| Crystal | Symmetry | Case | Theory | Result |
|---|---|---|---|---|
| Mg2GeO4 | Pnma | - | a search for surface states (r2SCAN) | calculated reach of empty surface states into the gap 0.07 eV; calculated reach of filled surface states into the gap 0.09 eV; calculated part of the gap that surface states fill 0.17 eV |
| Sc4V23HgGe24 | C2 | (11-1) surface | r2SCAN | surface energy 1.6 J/m2 |
| monoclinic CuMnO2 | - | - | r2SCAN+U | energy of formation -1.5 eV/atom |
| BaCa7Sn16O40 | Cm | no spin | HSE06 | volume 14 Å³/atom |
| Hg2BeTe3 | Cmc21 | O interstitial defect | r2SCAN+rVV10 | binding energy of one added O atom 1.60 eV; volume that one added O atom takes up 15.5 Å³; change of the cell's net moment with one O atom added 0.00 μB |
| ThOSe | P4/nmm | - | r2SCAN | binding energy of a hydrogen-like donor 14.8 meV; orbital radius of a hydrogen-like donor 19.5 Å; static permittivity that screens a point charge 24.7 |
| sulvanite Cu3NbTe4 | P-43m | - | HSEsol | calculated band gap 1.6 eV |
| Zr2TiO6 | P42/mnm | Ir substituting for Ti | the study of a defect (r2SCAN, against HSE06's band edges) | defect's formation energy in mid-gap, under the growth that favours it 1.03 eV |
| Mn6Zn2CN | P4/mmm | - | r2SCAN | volume 13 Å³/atom |
| Sc24In7AsS48 | R3 | - | r2SCANh | energy of formation -1.8 eV/atom |
| Ag2PbSeS2 | Cmc21 | - | HSE06+D3 | calculated least direct gap 0.24 eV; calculated band gap with spin-orbit coupling 0.25 eV; density 6.16 g/cm³; energy above competing phases 183 meV/atom |
| Fe5Ni3 (2 2 1) | Cmmm | - | RPBE | adsorption energy of O by RPBE -0.625 eV |
| ZnIn4P4S | R3m | H interstitial defect | r2SCAN, against HSE06's band edges | defect's donor level, below the conduction-band bottom 0.50 eV; defect's deepest level, from the nearer band edge 0.50 eV; defect's acceptor level, above the valence-band top 0.83 eV; formation energy of interstitial H⁺ at the valence-band top 0.77 eV |
| ordered Mg0.5Zn0.5O | P3m1 | - | r2SCAN | energy of formation -2.3 eV/atom |
| ZnBe3Te4 | I-42m | - | r2SCAN+rVV10 | density 5.27 g/cm³; energy above competing phases 10 meV/atom; cohesive energy 3.39 eV/atom |
| TiGeSi | Cmcm | - | r2SCAN | density 5.43 g/cm³; energy above competing phases 56 meV/atom; cohesive energy 4.89 eV/atom; states at Fermi level 0.23 per eV per atom |